Simulation summary

Calculations on an O atom (bonded to 1 In and 3 Zn; 2.72 Å from the defect) at an O vacancy holding one H (charge -1; as H on metal; the missing O was bonded to 2 In and 2 Zn; nearest metals Zn at 1.8 Å, Zn at 2.0 Å, In at 2.3 Å, In at 2.7 Å and Zn at 3.4 Å) in a-In-Zn-O (cation ratio In:Zn = 1:5) with DFT-r2SCAN (remark: such values missed their lab check; a learned potential made the glass; it may ionize in a larger cell; metals trap two of the electrons, and in HSE06 such forms are almost never as stable as charge +1) yield a ¹⁷O C_Q of 2.66 MHz and a η (EFG) of 0.28.
Calculations on an As dopant on a Ge site in argutite (germanium dioxide) (charge 0, spin 1/2, about D2h symmetry, nucleus: O with 2 Ge at 1.87 Å and 1 As at 1.95 Å, 1.95 Å from the atom with the most spin, mean of 2 alike) with DD-PBE0 on HSE06 geometries (remark: this charge is never the stable one) yield an a_iso(¹⁷O) of -116 MHz, a ¹⁷O anisotropic HFCC A_aniso (A∥ = A_iso + 2A_aniso) of -11.1 MHz, a ¹⁷O C_Q of 8.17 MHz and a Voronoi spin population of the atom of 0.072 electrons.
With DFT-HSE06, we obtain for nitrogen incorporated in place of oxygen in an amorphous Ga-Zn-O network (Ga-to-Zn ratio of 1 to 2) (mean of 3 sites, defect anion surrounded by 2 Ga and 2 Zn, Fermi energy at the conduction band edge, with respect to 1/2 N2 and 1/2 O2) (remark: a learned potential made the glass; not checked against measurements, and a related check on crystals missed) an energy required to form the defect in charge state -1 of 3.19 eV.
With HISS + transition-state theory with r2SCAN prefactors, we obtain for interstitial H in amorphous In-Ga-Zn-O with an In:Ga:Zn atomic ratio of 1:3:6 (simulation cell of 154 atoms, sample ID 7) (remark: a learned potential made the glass; the activation energy is too high, to judge by measurements) a log D_0 (base 10, D_0 in cm²/s) from the Arrhenius relation D = D_0 exp(-E_a/kT), q = +1, 100 to 400 °C of -1.2.
Calculations on Au on Si's site next to C on Si's site in diamond cubic Si [Fd-3m] (in its lowest form at each charge) with DFT-r2SCAN yield a defect relaxation volume in charge state +1 at E_F = E_VBM of -21.7 Å^3, a V_rel (q = +1, E_F = CBM) of -24.5 Å^3, a ∂E^f/∂ε_biax, (001) plane, tensile ε > 0, q = +1, E_F = VBM of 166 meV/%, a strain sensitivity of the defect formation energy under [110] uniaxial tensile stress, signed minimum over orientations (q = +1, Fermi level at VBM) of 6 meV/% and a max. dE_f/dε over orientations (uniaxial stress ∥ [110], tensile ε > 0, q = +1, E_F = E_VBM) of 149 meV/%.
With B3LYP-D4/C-PCM, we obtain for the second intermediate in the aqueous cleavage of the Si-O bond of Si(OH)3-OSn(OH)3 (a cluster model of a silicate of Sn) by HF (3 further explicit waters, etchant at 1 mol/L, associative path; at this point: adduct) a Si–O distance to the leaving group of 1.814 angstrom, an interatomic distance between Si and F in the new bond of 1.711 angstrom and an angle between the newly formed bond and the leaving-group bond of 179 °.
Calculations on a Pb dopant on an In site in ZnInGaO4 (indium gallium zinc oxide) [R3m] (ordered host, defect in charge state +1) with HSE06 (partly with r2SCAN force constants) + T-matrix (remark: not checked against measurements; the defect's scattering is probably a little low; a charged defect's resonance can depend on the cell's size; the real, disordered material conducts heat much less well) yield a lowest frequency of resonant phonon scattering, identified from phase shifts, sharp or broad of 2.3 THz.
With rev-vdW-DF2, we obtain for CH3CH2OH* → CH3CH2O* + H* on Rh(111) already carrying 3.0 × 10¹⁴ CH2CHCH2/cm² (lateral cell area: 1.01 nm²) (remark: this method missed its lab check on clean surfaces' barriers) a forward activation barrier from the adsorbed reactant of 0.66 eV and an activation energy of the reverse reaction from the separately adsorbed products of 0.84 eV.
With r2SCAN ΔSCF on r2SCAN+rVV10 geometries, we obtain for a C atom (in CO; bonded to O, and to 3 Co of the surface) of reacted COS (split into CO (on Co) and S (on Co)) on bare Co(0001) surface (1.19 nm⁻² coverage) (remark: not checked against measurements; other products may be lower) a C 1s CLS with the bare substrate's work function added, vs. gaseous COS (C site bonded to O and S) of -5.16 eV, an initial-state part of the C 1s shift (relative to C bonded to O and S in gaseous COS, after adding the adsorbate-free surface's work function) of -1.02 eV and a final-state (screening) part of the C 1s shift (relative to C bonded to O and S in gaseous COS, after adding the adsorbate-free surface's work function) of -4.14 eV.
With DFT-r2SCAN, we obtain for N on O's site in ZrSiO4 [I41/amd] (net spin 1 μB at charge +2 and 0 μB at charge +1, in a metastable form at charge +1) (remark: one charge is never the lowest (negative U); the same atoms are lower as another defect; from an extrapolated curve; such values missed their lab check) a reorganization energy in charge state +2, from the optimized geometry of charge state +1 of 1.07 eV and a mean number of phonons emitted (Huang–Rhys factor) on relaxing in charge state +2 from the charge +1 geometry of 19.
Calculations on an O atom (bonded to 3 Ga at 1.86 to 1.93 Å) (the lower in coupling of 2 such) in a-Ga-Zn-O (cation ratio Ga:Zn = 5:1) (defect-free quenched configuration #7) with LAK on r2SCAN geometries (remark: such values missed their lab check; a learned potential made the glass) yield a ¹⁷O C_Q of 2.86 MHz.
With RPBE//rev-vdW-DF2, we obtain for Co(CH3C(O)CC(CH3)O)(acac) adsorbed on Co/Si-terminated CoSi2(110) (acac: acetylacetonate) (remark: the same calculation in rev-vdW-DF2 missed its lab check) a formation energy referenced to solid Co and gas-phase CH4, H2O and H2 of 13.34 eV.
Calculations on a Hg dopant on a Ti site in rutile titanium dioxide [P4_2/mnm] (total spin moment of 0 μB in the 0 charge state and 1 μB in the -1 charge state, with a metastable structure in the 0 charge state) with DD-r2SCAN + one-dimensional multiphonon theory with HSE06 coupling (remark: one charge is never the lowest (negative U); depends on the cell's size; such values missed their lab check badly, and real capture can be far faster) yield a σ_n (direct multiphonon, 300 K, q = 0) of 1.3e-20 cm².
Calculations on H loss from AlH(CH3)2* to give Al(CH3)2* and H* on the Al-terminated (110) facet of Al3Ti already carrying 17.9 Ti adatoms per nm² (lateral cell area: 1.4 nm²) with RPBE//rev-vdW-DF2 (remark: the surface itself rearranges; the program warned about an electronic state; no saddle, as the path falls straight to the products; a reactant or product has no intact minimum) yield a maximum energy along the proposed reaction path, relative to the gas-phase reactant of -2.95 eV.
Calculations on nitrogen-doped InSb (F-43m) with a dopant concentration of 9.0×10²⁰ atoms/cm³ (6.25% of the antimony replaced) (neutral impurity under periodic boundary conditions, site-symmetry group -43m, cell constrained to the undoped r2SCAN+rVV10 lattice) with DFT-r2SCAN (remark: not checked against measurements) yield a mean N nearest-neighbour bond length of 2.282 angstrom, a N off-centering distance of 0.00 angstrom and an average nearest-neighbor distance of the replaced atom in the undoped crystal of 2.824 angstrom.
Calculations on an In atom (bonded to 6 O; to 5 O without the defect; 3.31 Å from the defect) at an O vacancy with one H 3.7 Å away (charge -1; as H on metal; the missing O was bonded to 4 Zn; the metals nearest to the vacant site are Zn at 1.3 Å, Zn at 1.7 Å, Zn at 1.7 Å, Zn at 2.8 Å and In at 3.3 Å) in a-In-Zn-O (cation ratio In:Zn = 1:3) with DFT-r2SCAN (remark: not checked against measurements; a learned potential made the glass; it may ionize in a larger cell; metals trap two of the electrons, and in HSE06 such forms are almost never as stable as charge +1; includes a lasting rearrangement of the glass; without the cell's charged background, about 0.2 eV higher per unit of positive charge; with the core hole its sign may differ) yield an initial-state In 1s core-level binding energy shift relative to the In average in the defect-free film of 0.01 eV and an initial-state In 1s core-level binding energy shift relative to the same atom in the defect-free structure of -0.04 eV.
Calculations on a N dopant on an O site complexed with a Ta dopant on a Hf site in ordered Hf0.5Zr0.5O2 [Pc] (polar orthorhombic phase, Hf and Zr in alternate (001) planes, charge -1, spin 1/2, on the O site with 2 Hf and 2 Zr at a mean 2.19 Å, about C1 symmetry, nucleus: Zr with 7 O at 2.04 to 2.25 Å, 3.46 Å from the atom with the most spin) with PBEsol on HSE06 geometries (remark: not checked against measurements) yield a ⁹¹Zr nuclear quadrupole coupling constant (NQCC) of -18.5 MHz.
Calculations on Ag in an interstitial position in ordered Mg0.5Zn0.5O [Pmc2_1] (ordered alloy) with r2SCAN with HSE06 band edges (remark: a lower state may be missing) yield a most positive thermodynamically stable charge state of 2 e and a minimum stable charge q_min of 0.00 e.
With r2SCAN+rVV10, we obtain for the reaction O-H* + SnCl4 → O-SnCl3* + HCl (first ligand exchange) on hydroxylated α-Al2O3(0001), with 15.3 bridging OH per nm² (lateral cell size 1.37 nm²) a ΔE_ZPE for the forward barrier from the adsorbed state of -0.11 eV, a zero-point energy of the transition state relative to that of the isolated reactants of -0.09 eV, a zero-point energy correction to the adsorption energy before reaction of 0.02 eV and a zero-point energy correction to the reaction energy (separated reactants to separated products) of -0.12 eV.
With LAK on r2SCAN geometries, we obtain for an O atom (bonded to 3 In; 2.83 Å from the defect) at interstitial H (charge -1; as a hydroxyl; nearest metals Zn at 2.5 Å, Zn at 2.7 Å, In at 2.8 Å, In at 2.8 Å and In at 2.9 Å) in a-In-Zn-O (cation ratio In:Zn = 5:1) (remark: such values missed their lab check; a learned potential made the glass; it may ionize in a larger cell; metals trap two of the electrons, and in HSE06 such forms are almost never as stable as charge +1) a ¹⁷O C_Q of 4.52 MHz.
Calculations on gaseous TiH(CH3)2Cp with ωB97X-D3(BJ) yield an electric dipole magnitude of 1.58 D.
Calculations on [Cu(C10H13N2O8)]− in water (distorted octahedral, doublet, ligand bound by 2 amine N and 4 carboxyl O, protonated at carboxyl O; ligand, in any protonation state: ethylenediaminetetraacetate) with B3LYP-D4/C-PCM with no outer waters yield a bond distance d(O–H) for the H with the most positive atomic charge of 0.977 angstrom, a zero-point energy correction of 656.4 kJ/mol and a coordination number of the Cu center of 6.
Calculations on NF3 on an initially clean (10-10) surface of GaN (coverage 1.01 per nm², reacted: split into N2 (with N from the surface, on Ga) and 3 × F (on Ga), 3 F-N bonds opened) with r2SCAN+rVV10 (remark: not checked against measurements; other products may be lower) yield a reaction energy for chemisorption from the gas, with reaction at the surface (negative = exothermic) of -9.82 eV.
Calculations on a La dopant on a Hf site complexed with Li in an interstitial position in monoclinic hafnium oxide (charge +2, spin 1, about C1 symmetry, nucleus: Hf with 7 O at 2.04 to 2.20 Å and 1 Li at 2.51 Å, 2.08 Å from the atom with the most spin) with PBEsol on HSE06 geometries (remark: the isotropic part lacks core polarization) yield a ¹⁷⁷Hf isotropic hyperfine parameter a_iso of -9.01 MHz and a ¹⁷⁷Hf dipolar HFC A_dip (A∥ = A_iso + 2A_dip) of 0.22 MHz.
With DFT-r2SCAN, we obtain for an O atom (bonded to 1 In and 2 Ga; 3.98 Å from the defect) at interstitial H (charge -1; as a hydroxyl; nearest metals Ga at 2.4 Å, In at 2.6 Å, Ga at 2.7 Å, Ga at 2.9 Å and Ga at 2.9 Å) in a-In-Ga-O (cation ratio In:Ga = 1:5) (remark: such values missed their lab check; a learned potential made the glass; metals trap two of the electrons, and in HSE06 such forms are almost never as stable as charge +1) a ¹⁷O C_Q of 4.60 MHz and a η (EFG) of 0.83.
Calculations on Hf0.25Zr0.75O2 (polar orthorhombic Pca2₁) doped with Sc on 12.5% of the cation sublattice and charge-balanced by vacancies on 3.12% of O sites (σ = 0, single SQS configuration, Zr21Hf7Sc4O62) with DFT-HSE06 (remark: not checked against measurements; the polar phase is strongly distorted) yield an a of 5.231 angstrom, a unit-cell parameter b of 5.054 angstrom and a lattice constant c of 5.094 angstrom.
With r2SCAN with half a core hole, we obtain for an O atom (neighbours Zn at 1.97 Å (which has 4 O), In at 2.14 Å (5 O), Zn at 2.20 Å (4 O), In at 2.29 Å (6 O)) in amorphous In-Ga-Zn oxide (In:Ga:Zn = 2:1:3) (defect-free, quenched sample 4, 1 eV broadening, energy scale calibrated to ZnO's measured peak) (remark: not checked against measurements; a learned potential made the glass) a cross section at the 1st of 2 maxima in the O K-edge NEXAFS spectrum of 0.81 Mb and an O K-edge XAS peak cross-section (peak 2 of 2) of 1.10 Mb.
With PBEsol on HSE06 geometries, we obtain for Mo in an interstitial position in 4H-silicon carbide [P6_3mc] (4H polytype, charge +1, spin 1/2, about C3v symmetry, nucleus: C with 4 Si at 1.88 Å, 5.08 Å from the atom with the most spin, mean of 3 alike) an A_iso(¹³C) of 5.45 MHz, a b(¹³C) (where A∥ = a + 2b) of 0.74 MHz and a Voronoi spin population of the atom of 0.007 electrons.
With r2SCAN+rVV10//rev-vdW-DF2, we obtain for SiHCl3* on Si-terminated C54-TiSi2(111) precovered by I* at 5.9 nm⁻² (lateral cell area: 1.36 nm²) (remark: the same calculation in rev-vdW-DF2 missed its lab check on clean surfaces; a pose with a barely broken bond is lower; an adsorbed state may be short-lived; the layer has a lower arrangement that the search missed) a ΔΔE_ads vs. clean surface (positive = weaker binding) of 0.03 eV.
With DFT-r2SCAN, we obtain for an O atom (bonded to 3 In and 1 Ga; 3.14 Å from the defect) at interstitial H (charge +1; as a hydroxyl; nearest metals In at 2.4 Å, In at 2.4 Å, In at 2.7 Å, Ga at 2.7 Å and Ga at 2.9 Å) in a-In-Ga-O (cation ratio In:Ga = 2:1) (remark: not checked against measurements; a learned potential made the glass; without the cell's charged background, about 0.2 eV higher per unit of positive charge; with the core hole its sign may differ) an initial-state O 1s core-level binding energy shift relative to the O average in the defect-free film of -0.18 eV and an initial-state O 1s core-level binding energy shift relative to the same atom in the defect-free structure of 0.10 eV.
With PBEsol on r2SCAN geometries, we obtain for Ir dissolved in Ni2Si (dinickel silicide) [Pnma] (chemical-potential range limited by precipitation of the pure elements or by vacancies forming spontaneously, without other compounds as competing phases) (remark: not checked against measurements; the whole cell distorts, so it may depend on the cell's size; this route is in doubt) an equilibrium interstitial diffusion activation energy Q in the Ni-rich limit, measured from its lowest-energy site of 4.89 eV and an equilibrium interstitial diffusion activation energy Q in the Si-rich limit, measured from its lowest-energy site of 5.83 eV.
Calculations on the aqueous conversion of [Fe(C2O4)2(H2O)2]²⁻ (octahedral, quintet, ligand bound by 4 carboxyl O) to [Fe(C2O4)2(H2O)3]²⁻ (octahedral, quintet, ligand bound by 3 carboxyl O) (balanced by liquid water; ligand, in any protonation state: oxalate) with ωB97M-V/SMD//B3LYP-D4 with no outer waters (remark: not checked against measurements) yield a ΔG°(25 °C) of 32.7 kJ/mol.